Calculated properties

crystal; symmetry; system; method; remark; migration barrier for diffusion within the (001) plane (without zero-point energy) [eV]; migration barrier for diffusion within the (001) plane (with zero-point energy from r2SCAN) [eV]
Ti-Al compound TiAl3; I4/mmm; interstitial bromine (Br_i) diffusion, at rest Br takes a site of Al and pushes that atom out; PBEsol on rescaled r²SCAN geometries; not checked against measurements; 0.91; 0.91